First-principles data

The reaction O-H* + O-SiH2(NHtBu)* → (O)2SiH2* + tBuNH2 (later ligand exchange; following O-H* + SiH2(NHtBu)2 → O-SiH2(NHtBu)* + tBuNH2; the grafted Si is bonded to one O of the surface) on amorphous InGaZnO$_4$ with 6.9 OH/nm² (1.16 nm² cell) was studied in RPBE//r2SCAN+rVV10 (remark: not checked against measurements; one patch of a glass that a learned potential made), where its reaction energy (to the separated products, at the best site found) equals -0.49 eV.
the dissociation of adsorbed CH$_3$C(C)C(CH$_3$)CO into adsorbed CH$_2$C(C)C(CH$_3$)CO and H on Ru(10$\bar{1}$5) was studied in harmonic transition-state theory on rev-vdW-DF2 (remark: this method missed its lab check on barriers), where its log10 of the forward rate constant in s⁻¹ (200 °C) equals 12.4, its log10 of the forward rate constant in s⁻¹ (300 °C) equals 12.4, its log10 of the forward rate constant in s⁻¹ (400 °C) equals 12.4 and its log10 of the backward rate constant in s⁻¹ (300 °C, per site at unit coverages) equals 7.0.
the gas-phase dissociative ionization e⁻ + SiCl2(OH2) → SiCl2 + H2O⁺ + 2 e⁻ was studied in B2GP-PLYP-D3(BJ)//ωB97X-D3(BJ) (remark: not checked against measurements), where its thermochemical threshold energy at 0 K equals 12.90 eV.
the dissociation of adsorbed CH$_2$CHCH(CH$_2$)O into adsorbed CH$_2$CH(O)CHCH and H on Ir(111) was studied in harmonic transition-state theory on r2SCAN+rVV10//rev-vdW-DF2 (remark: the same calculation in rev-vdW-DF2 missed its lab check on barriers), where its log10 of the forward rate constant in s⁻¹ (200 °C) equals 8.8, its log10 of the forward rate constant in s⁻¹ (300 °C) equals 9.6, its log10 of the forward rate constant in s⁻¹ (400 °C) equals 10.1 and its log10 of the backward rate constant in s⁻¹ (300 °C, per site at unit coverages) equals 7.5.
Within scalar-relativistic r2SCAN, an isolated pair of neutral P and Rb atoms (lowest electronic state found, spin-unrestricted) is found to have an expectation value of S² (1.1 Å apart) of 0.00, an expectation value of S² (1.2 Å apart) of 0.00, an expectation value of S² (1.3 Å apart) of 0.00, an expectation value of S² (1.4 Å apart) of 0.00, an expectation value of S² (1.5 Å apart) of 0.00 and an expectation value of S² (1.6 Å apart) of 0.00.
Within r2SCAN with HSE06 band edges, Ba on Ge's site in diamond-cubic Ge [Fd-3m] (in the growth that favours it most, with chemical potentials relative to the elements of -1.87 eV for Ba and 0 eV for Ge) (remark: an unsure finite-size correction; not converged with the cell's size; not checked against measurements) is found to have a formation energy with Fermi level at valence band top (charge 0) of 4.16 eV, a formation energy with Fermi level at valence band top (charge -1) of 4.52 eV, a formation energy with Fermi level at valence band top (charge -2) of 5.06 eV and a formation energy with Fermi level in mid gap of 4.14 eV.
Mo(110) with adsorbed CH$_3$CHCHC(CH$_3$)O was studied in detailed balance with unit sticking on optB88-vdW//rev-vdW-DF2 (remark: the same calculation in rev-vdW-DF2 missed its lab check on binding energies), where its log10 of the desorption rate constant in s⁻¹ (200 °C) equals -12.3, its log10 of the desorption rate constant in s⁻¹ (300 °C) equals -6.7 and its log10 of the desorption rate constant in s⁻¹ (400 °C) equals -2.8.
Within HISS, self-trapped holes (peroxide, charge state +2) in amorphous In-Ga-O (In:Ga = 2:1) (on atoms within a few Å of an O site at the top of the valence band, originally bonded to Ga at 1.81 Å, In at 2.08 Å, In at 2.14 Å) (remark: a learned potential made the glass; not checked against measurements, and a related check on crystals missed; a single hole may be bound too weakly; one site in one model) is found to have an effective correlation energy U of -1.41 eV.
Within LDA on r2SCAN+rVV10 geometries, a substrate-free Hf$_{0.5}$Zr$_{0.5}$O$_2$ film with a thickness of 5 cation layers, cut parallel to the (111) plane of the polar Pca21 crystal (polar axis c, Hf and Zr in alternate planes, at -3% biaxial strain, with 1 × (OH⁻ added on the positive face and H⁺ added on the negative face) per 43 Å² cell) (remark: not checked against measurements) is found to have a surface energy (mean of both faces, relative to the equally strained crystal and free H2O at 0 K) of 0.95 J/m2, an energy relative to the bulk monoclinic (P21/c) phase without strain and free H2O at 0 K of 330.3 meV per cation and an energy of the equally strained crystal that it was cut from relative to the bulk monoclinic (P21/c) phase without strain of 77.6 meV per cation.
(cyclopentadienyl)tris(dimethylamido)hafnium adsorbed on a full inhibitor layer of iodoethane (bound by EtI → C2H5* + I*; 1.7 per nm²) on amorphous HfO2 with 6.7 OH per nm² (1.19 nm² cell, gas at 10 Pa) was studied in transition-state theory on ωB97M-V//r2SCAN+rVV10 (remark: not checked against measurements; one patch of a glass that a learned potential made; with estimated vibrations), where its log10 of the equilibrium fractional coverage by the intact molecule, ignoring reactions (250 °C) equals -5.3.
Within r²SCAN, an O atom (bonded to 1 In and 3 Zn at 1.94 to 2.20 Å) in a-InZnO (In:Zn = 1:5) (defect-free, quenched sample 1) (remark: such values missed their lab check; a learned potential made the glass) is found to have a quadrupole coupling C_Q of ¹⁷O of -2.64 MHz and a field-gradient asymmetry η of 0.71.
CH$_2$NH/ε-TaN(10$\bar{1}$1) (N-terminated surface) was studied in rev-vdW-DF2 (remark: this method missed its lab check on binding energies), where its harmonic free energy of adsorption at 10 Pa (200 °C) equals -1.98 eV, its harmonic free energy of adsorption at 10 Pa (300 °C) equals -1.71 eV and its harmonic free energy of adsorption at 10 Pa (400 °C) equals -1.44 eV.